{"formula": "hydroxylated α-cristobalite SiO2(101) with 4.9 single silanols per nm²", "case": "reaction O-WCl4* + BH3 → O-WHCl3* + BH2Cl (ligand swap with a co-reactant; following O-H* + WCl5 → O-WCl4* + HCl; the grafted W is bonded to one O and one OH of the surface), 1.63 nm² slab cell", "xc": "transition-state theory on HSE06-D3(BJ)//r2SCAN+rVV10", "remark": "not checked against measurements; a lower path may exist; the products lie above the transition state", "base-10 logarithm of the rate constant (s⁻¹) at 100 °C, with the adsorbed state as the initial state": 4.9, "base-10 logarithm of the rate constant (s⁻¹) at 200 °C, with the adsorbed state as the initial state": 6.9, "base-10 logarithm of the rate constant (s⁻¹) at 300 °C, with the adsorbed state as the initial state": 8.3, "base-10 logarithm of the rate constant (s⁻¹) at 400 °C, with the adsorbed state as the initial state": 9.2}
{"formula": "bare AlN film surface, (10-10) orientation", "case": "reaction SiH3(NiPr2) → SiH3* + NiPr2* (dissociative adsorption), 0.93 nm² slab cell", "xc": "transition-state theory on ωB97M-V//r2SCAN+rVV10", "remark": "r2SCAN+rVV10 missed its lab check on barriers; a barrierless path may exist; a lower path may exist", "base-10 logarithm of the rate constant (s⁻¹) at 100 °C, with the adsorbed state as the initial state": 4.2, "base-10 logarithm of the rate constant (s⁻¹) at 200 °C, with the adsorbed state as the initial state": 5.9, "base-10 logarithm of the rate constant (s⁻¹) at 300 °C, with the adsorbed state as the initial state": 7.1, "base-10 logarithm of the rate constant (s⁻¹) at 400 °C, with the adsorbed state as the initial state": 7.8}
{"formula": "otherwise bare Ge(001)-(2×1)", "case": "reaction C3H7* → H* + C3H6(g) (β-hydride elimination; the group's β H atom goes to a surface Ge atom that is two bonds from its site) at the two atoms of one dimer (Ge-C3H7 and Ge-H), 2.56 nm² slab cell", "xc": "transition-state theory on HSE06-D3(BJ)//r2SCAN+rVV10", "remark": "not checked against measurements; the products lie above the transition state", "log10(k/s⁻¹) at 300 °C": -1.8, "log10(k/s⁻¹) at 400 °C": 0.4, "log10(k/s⁻¹) at 500 °C": 2.1}
{"formula": "clean bixbyite Y2O3(111)", "case": "ligand transfer O* + SO2Cl2 → O-SO2Cl* + Cl*, which hands Cl to a top Y atom (originally bonded to 5 O), lateral cell area of 1.94 nm²", "xc": "transition-state theory on r2SCAN+rVV10", "remark": "not checked against measurements; a barrierless path may exist; a higher saddle may lie on the way; the saddle covers only a later part of the step", "base-10 logarithm of the forward rate constant in s⁻¹ at 150 °C, with the adsorbed state as the initial state": 9.5, "base-10 logarithm of the forward rate constant in s⁻¹ at 250 °C, with the adsorbed state as the initial state": 10.2, "base-10 logarithm of the forward rate constant in s⁻¹ at 350 °C, with the adsorbed state as the initial state": 10.6}
{"formula": "hydroxylated (001) surface of anatase TiO2, bearing 4.7 terminal OH groups per square nanometre", "case": "reaction OH* + EtOH → OEt* + H2O (surface group's replacement), 1.28 nm² slab cell", "xc": "transition-state theory on RPBE//r2SCAN+rVV10", "remark": "not checked against measurements", "base-10 logarithm of the rate constant (s⁻¹) at 300 °C, with the adsorbed state as the initial state": 4.0, "base-10 logarithm of the rate constant (s⁻¹) at 400 °C, with the adsorbed state as the initial state": 5.3}
{"formula": "Ta(110) with 3.3 Br/nm² on the terrace", "case": "etch step *TaBr2 + *Br → TaBr3(g) (the Ta is an adatom, and takes Br from the terrace), lateral cell area of 1.23 nm²", "xc": "transition-state theory on rev-vdW-DF2//r2SCAN+rVV10", "remark": "not checked against measurements; other bonds change too; the products lie above the transition state", "log10(k/s⁻¹) for barrier crossing at 25 °C": -1.3, "log10(k/s⁻¹) for barrier crossing at 250 °C": 4.6, "log10(k/s⁻¹) for barrier crossing at 600 °C": 7.7}
{"formula": "amorphous Si2N2O with 1.7 NH2, 3.4 OH and 3.4 NH per nm²", "case": "reaction NH2* + H2O → OH* + NH3 (surface group's replacement), periodic cell with a 1.18 nm² cross section", "xc": "transition-state theory on HSE06-D3(BJ)//r2SCAN+rVV10", "remark": "not checked against measurements; its edge-sharing tetrahedra may be unusually reactive; one patch of a glass that a learned potential made", "log_10 k(300 °C) for barrier crossing by the adsorbed reactant (k in s⁻¹)": 1.9, "log_10 k(400 °C) for barrier crossing by the adsorbed reactant (k in s⁻¹)": 3.5}
{"formula": "otherwise clean InP(001) 2×4 surface with mixed dimers", "case": "reaction AsH2C(CH3)3(g) + Cl* → AsHC(CH3)3* + HCl(g) (exchange with a surface group; the molecule's H atom bonds to the surface group's Cl atom, and the rest of the molecule stays on the surface) at a surface In atom, an adjacent P capped with H, A_cell = 2.77 nm²", "xc": "transition-state theory on rev-vdW-DF2//r2SCAN+rVV10", "remark": "not checked against measurements; a higher saddle may lie on the way; the barrier may be largely the molecule's release from another site; the products lie above the transition state", "log_10 k(400 °C) for barrier crossing by the adsorbed reactant (k in s⁻¹)": 1.3, "log_10 k(550 °C) for barrier crossing by the adsorbed reactant (k in s⁻¹)": 3.3, "log_10 k(700 °C) for barrier crossing by the adsorbed reactant (k in s⁻¹)": 4.7}
{"formula": "monoclinic HfO2(001) hydroxylated to 7.6 bridging OH/nm²", "case": "reaction O-H* + O-InMe2* → (O)2InMe* + CH4 (later ligand exchange; following O-H* + InMe3 → O-InMe2* + CH4; the grafted In is bonded to two O of the surface), periodic cell with a 1.06 nm² cross section", "xc": "transition-state theory on r2SCAN+rVV10", "remark": "this method missed its lab check on barriers", "log10 of the barrier-crossing rate constant (k in s⁻¹) at 100 °C": 0.1, "log10 of the barrier-crossing rate constant (k in s⁻¹) at 200 °C": 3.0, "log10 of the barrier-crossing rate constant (k in s⁻¹) at 300 °C": 5.0, "log10 of the barrier-crossing rate constant (k in s⁻¹) at 400 °C": 6.3}
{"formula": "H-terminated InN(0001)-(2×2) with N adatoms", "case": "reaction AlCl3(g) + H* → AlCl2* + HCl(g) (exchange with a surface group; the molecule's Cl atom bonds to the surface group's H atom, and the rest of the molecule stays on the surface) at a surface N adatom, 1.30 nm² slab cell", "xc": "transition-state theory on HSE06-D3(BJ)//r2SCAN+rVV10", "remark": "not checked against measurements; a lower path may exist; the products lie above the transition state; the saddle may be that of another motion", "base-10 logarithm of the rate constant (s⁻¹) at 400 °C, with the adsorbed state as the initial state": -10.6, "base-10 logarithm of the rate constant (s⁻¹) at 550 °C, with the adsorbed state as the initial state": -6.1, "base-10 logarithm of the rate constant (s⁻¹) at 700 °C, with the adsorbed state as the initial state": -3.0}
{"formula": "otherwise bare InSb(110)", "case": "reaction H* + H* → H2(g) (recombinative desorption) at two bonded surface atoms (In-H and Sb-H), 1.80 nm² slab cell", "xc": "transition-state theory on HSE06-D3(BJ)//r2SCAN+rVV10", "remark": "r2SCAN+rVV10 missed its lab check on barriers", "log10(k/s⁻¹) at 300 °C": 2.8, "log10(k/s⁻¹) at 400 °C": 4.3, "log10(k/s⁻¹) at 500 °C": 5.5}
{"formula": "Si(100)-(2×1):H (one H per dimer atom)", "case": "reaction Si-H* + AlH3(NMe3) → Si-AlH2(NMe3)* + H2 (ligand exchange on a hydrogen-ended surface), periodic cell with a 1.18 nm² cross section", "xc": "transition-state theory on HSE06-D3(BJ)//r2SCAN+rVV10 with a ωB97M-V cluster correction", "remark": "not checked against measurements", "log_10 k(100 °C) for barrier crossing by the adsorbed reactant (k in s⁻¹)": -7.3, "log_10 k(200 °C) for barrier crossing by the adsorbed reactant (k in s⁻¹)": -3.0, "log_10 k(300 °C) for barrier crossing by the adsorbed reactant (k in s⁻¹)": -0.3, "log_10 k(400 °C) for barrier crossing by the adsorbed reactant (k in s⁻¹)": 1.7}